Computed values

## tetragonal RbNaCdTe2 [I-4m2, #119]
WC results
calculated band-gap energy: 0.96 eV